First-principles data

the niobium platinum silicide NbPtSi [#62] was studied in r2SCAN, where its density of states within about 0.4 eV of the Fermi level equals 0.528 states/eV per atom. Cd3Zn2SeTe4 [#8] was studied in PBEsol, where its hole mass (harmonic mean over directions) equals 0.153 m_e. BaBF5(100) [#31] (12.4 Å thick) was studied in PBEsol, where its surface energy equals 0.33 J/m2. the Co-Sn compound CoSn4 [#68] was studied in HSE06, where its density of states within about 0.2 eV of the Fermi level equals 0.311 states/eV per atom. Within r2SCAN+D3(BJ), Rh substituting for Se in beta-GaSe [P63/mmc] (1 in 16) is found to have a lattice constant a of 3.760 Å, a lattice constant c of 15.47 Å, a mean distance from the doped site to its 3 nearest neighbours of 2.367 Å and a change in volume per atom of -4.101 %. The (100) surface of FrAuI2Cl [I4/mmm] (4.1 Å film) was studied in HSE06, where its surface energy equals 0.10 J/m2. the Mn-Co-Ni compound MnCo2Ni5 [#42] was studied in MGGAC, where its calculated band gap equals 0.00 eV. the uranium copper arsenide UCuAs2 [#129] was studied in PBEsol, where its lattice constant a equals 3.905 Å, its lattice constant c equals 9.324 Å, its density equals 10.54 g/cm³, its mean distance to the nearest neighbour equals 2.667 Å and its shortest distance between two atoms equals 2.501 Å. Experimentally, UCuAs2 (P4/nmm) has a density of 10.04 g/cm³ (tetragonal). A (100)-oriented surface of strontium magnesium zinc germanide SrMgZnGe2 [#119] (8.8 Å thick) was studied in HSE06 (remark: doubtful: it includes the strain energy of another functional's geometry), where its surface energy equals 0.86 J/m2. A 2D sheet of In2SSeTe [#8] (2-layer stack) was studied in TASK (remark: doubtful), where its electron affinity equals 4.91 eV. Within HSE06, lead replacing germanium (Pb_Ge) in Sc4GeS2 [#11] (sublattice concentration 1/4) is found to have a substitution energy of 0.91 eV. A (11-20) surface slab of lithium bromide LiBr (thickness ~8 Å, Cl replacing the outermost Br atoms) was studied in PBEsol, where its ionization potential equals 7.23 eV. A (10-10)-oriented surface of Sc-Cu-Ga compound ScCu3Ga2 [#194] (10.7 Å thick) was studied in SOGGA, where its work function equals 4.52 eV. A neutral vacancy on the cobalt sublattice (V_Co) in Y-Co-Ni compound YCo4Ni8 [#12] (26-atom supercell, elemental reference states) was studied in r2SCAN (remark: doubtful: it includes the strain energy of another functional's geometry), where its formation energy equals 1.09 eV. the titanium copper telluride Ti6CuTe2 [#189] was studied in SG4, where its density of states within about 0.4 eV of the Fermi level equals 0.882 states/eV per atom. A (10-11)-oriented surface of Ta-Nb-Co compound TaNb6Co6 [#166] (8.4 Å thick) was studied in PBEsol, where its density of states within about 0.2 eV of the Fermi level equals 1.340 states/eV per atom. Within LDA, a (001) surface slab of Au-Sn-Bi compound Au2SnBi (approximately 8 Å in thickness, {10-10}-oriented in the parent hexagonal frame, indium in place of the outermost bismuth) is found to have a work function of 4.30 eV. the tantalum niobium nitride Ta5Nb3N6 [#12] was studied in PBEsol, where its density equals 12.94 g/cm³, its mean distance to the nearest neighbour equals 2.154 Å, its β of the conventional cell equals 90.10 °, its mean distance from Nb to its 4 nearest neighbours equals 2.165 Å and its mean distance from Ta to its 4 nearest neighbours equals 2.171 Å. Silicon replacing aluminum (Si_Al) in strontium bismuth aluminum oxide SrBi2Al2O7 [#155] (sublattice concentration 1/8) was studied in r2SCAN, where its substitution energy equals 1.28 eV. Within PET-MAD-S 1.6 (machine-learned potential), a neutral vacancy on the germanium sublattice (V_Ge) in SrRh2SiGe [#107] (25-atom supercell, elemental reference states) is found to have a formation energy of 2.58 eV. Within rVV10, a sheet of PtTeCl2 [P-1] (2 layers) (remark: doubtful) is found to have a hole mass (harmonic mean over directions) of 2.055 m_e. A (010)-oriented surface of Sr-Ca-Ir compound Sr2CaIr [#62] (4.8 Å thick) was studied in vdW-DF3-opt1 (remark: doubtful), where its density of states within about 0.2 eV of the Fermi level equals 0.571 states/eV per atom. A (010)-oriented surface of Ca-Ga-Al compound Ca3Ga4Al2 [#12] (8.8 Å thick) was studied in r2SCAN+SOC, where its density of states within about 0.2 eV of the Fermi level equals 0.553 states/eV per atom. In substituting for Mg in geikielite (MgTiO3) [R-3] (1 in 8) was studied in r2SCAN, where its substitution energy equals 4.25 eV.